Computed values

We ran r²SCAN on K2OsSnH6 [P3m1] and found that its magnetization M is 0.00 Bohr magnetons per atom.

We ran r²SCAN on MnIr2Ga4 [I41/a] and found that its theoretical band gap Eg is 0.00 eV.

When the sodium lutetium oxide NaLuO₂ [C2/c] is calculated with G0W0 with spin-orbit coupling, the theoretical band gap Eg is 6.27 eV.

When the thallium nickel chloride TlNiCl₃ [P6₃/mmc] is calculated with r2SCAN+rVV10, the modulus of rigidity is 7.3 GPa and the E is 20 GPa.

When the zirconium cobalt germanide ZrCo₄Ge₂ [P4₂/mnm] is calculated with r²SCAN, the largest local moment is 1.68 μ_B, the Js is 0.79 T, the absolute spin polarisation at the Fermi level is 26 % and the E(lowest non-FM order) − E(FM) is 32 meV per magnetic atom.

When the calcium platinum germanide CaPtGe [Pnma] is calculated with PBE, the magnetization M is 0.00 Bohr magnetons per atom.

When the sodium ruthenium tantalum oxide Na₂RuTaO₆ [P2₁/c] (transition: Néel) is calculated with r2SCAN linear response, the Curie-Weiss temperature from linear response is -715 K.

When K2CaY2S5 [R3m] is calculated with r2SCAN+rVV10, the mass of sulfur liberated in step 1 relative to initial sample mass is 14.0 %.

When the uranium arsenide U₂As [Pnma] is calculated with r²SCAN, the largest local moment is 1.70 μ_B, the Js is 0.00 T, the absolute spin polarisation at the Fermi level is 0.0 % and the E(lowest non-FM order) − E(FM) is -13 meV per magnetic atom.

When the copper cadmium vanadium oxide CuCdV₂O₆ [Immm] is calculated with r²SCAN, the formation energy from the elements is -1.98 eV/atom.

We ran r²SCAN on Mg₅In intermetallic [R3] and found that its mean atomic volume is 23.3 Å³ per atom.

When the scandium vanadium fluoride Sc₃V₂F₁₅ [Pm] is calculated with r2SCAN+U, the theoretical band gap Eg is 1.82 eV.

We ran r2SCAN+D4 on the yttrium gallium iodide YGaI [P3̄m1] and found that its mean atomic volume is 28.9 Å³ per atom.

When YMnPt intermetallic [Pnma] (spin-paired calculation) is calculated with r²SCAN, the mean atomic volume is 18.7 Å³ per atom.

We ran r²SCAN on the potassium lutetium fluoride KLu₂F₇ [Cmmm] and found that its ρ is 5.40 g/cc, its energy above the convex hull of competing phases is 33 meV atom⁻¹ and its cohesive energy of the solid is 5.69 eV/atom.

We ran r²SCAN on Mn₄FeGeSb₂ [C222₁] and found that its formation energy from the elements is -0.01 eV/atom.